{"formula": "Al2VO4(PO4)", "sg": "No. 1", "xc": "PBEsol", "crystallographic density D_x [g/cm^3]": 2.41}
{"formula": "In2Ga4O9", "sg": "No. 165", "xc": "r2SCAN", "crystallographic density D_x [g/cm^3]": 6.77, "cohesive energy (E_coh) [eV per atom]": 4.71}
{"formula": "Li2MgF4", "sg": "No. 91", "xc": "r2SCAN", "crystallographic density D_x [g/cm^3]": 2.71, "cohesive energy (E_coh) [eV per atom]": 4.64}
{"formula": "YTiGe", "sg": "No. 129", "xc": "PBEsol", "crystallographic density D_x [g/cm^3]": 5.70, "density of states at the Fermi level [per eV per atom]": 0.99}
{"formula": "LiBiSe2", "sg": "No. 43", "xc": "r²SCAN+D4", "crystallographic density D_x [g/cm^3]": 6.40, "decomposition energy (negative if stable) [meV/atom]": 26}
{"formula": "Ca2PbI6", "sg": "No. 162", "xc": "r²SCAN+rVV10", "crystallographic density D_x [g/cm^3]": 4.67, "decomposition energy (negative if stable) [meV/atom]": 41, "cohesive energy (E_coh) [eV per atom]": 3.24}
{"formula": "TcO3F", "sg": "No. 113", "xc": "r²SCAN+rVV10", "crystallographic density D_x [g/cm^3]": 4.30, "decomposition energy (negative if stable) [meV/atom]": 7, "cohesive energy (E_coh) [eV per atom]": 4.82}
{"formula": "Hg3O", "sg": "No. 12", "case": "treated as non-magnetic", "xc": "r²SCAN+rVV10", "crystallographic density D_x [g/cm^3]": 12.52, "cohesive energy (E_coh) [eV per atom]": 1.44, "density of states at the Fermi level [per eV per atom]": 0.146}
{"formula": "InTiNbN4", "sg": "No. 46", "xc": "PBEsol", "crystallographic density D_x [g/cm^3]": 6.08}
{"formula": "Tl2ScSe2", "sg": "No. 166", "xc": "PBE", "crystallographic density D_x [g/cm^3]": 7.30, "decomposition energy (negative if stable) [meV/atom]": 46, "cohesive energy (E_coh) [eV per atom]": 3.64, "density of states at the Fermi level [per eV per atom]": 0.33}
{"formula": "Li5H", "sg": "No. 139", "xc": "r2SCAN", "crystallographic density D_x [g/cm^3]": 0.61, "cohesive energy (E_coh) [eV per atom]": 1.80, "density of states at the Fermi level [per eV per atom]": 0.415}
{"formula": "YZnAlSi", "sg": "No. 25", "xc": "r2SCAN", "crystallographic density D_x [g/cm^3]": 4.48, "cohesive energy (E_coh) [eV per atom]": 3.83, "density of states at the Fermi level [per eV per atom]": 0.416}
{"formula": "GeP2", "sg": "No. 62", "xc": "r2SCAN", "crystallographic density D_x [g/cm^3]": 3.29, "cohesive energy (E_coh) [eV per atom]": 3.57}
{"formula": "Mg2PdIn2", "sg": "No. 123", "xc": "r²SCAN+rVV10", "crystallographic density D_x [g/cm^3]": 6.34, "decomposition energy (negative if stable) [meV/atom]": 37, "cohesive energy (E_coh) [eV per atom]": 3.02, "density of states at the Fermi level [per eV per atom]": 0.28}
{"formula": "Cs2Ag3BH4", "sg": "No. 160", "xc": "r²SCAN+rVV10", "crystallographic density D_x [g/cm^3]": 4.35, "decomposition energy (negative if stable) [meV/atom]": 98, "cohesive energy (E_coh) [eV per atom]": 2.85, "density of states at the Fermi level [per eV per atom]": 0.12}
{"formula": "Cs3GaWO6", "sg": "No. 1", "case": "treated as non-magnetic", "xc": "r2SCAN", "crystallographic density D_x [g/cm^3]": 4.66, "cohesive energy (E_coh) [eV per atom]": 4.91}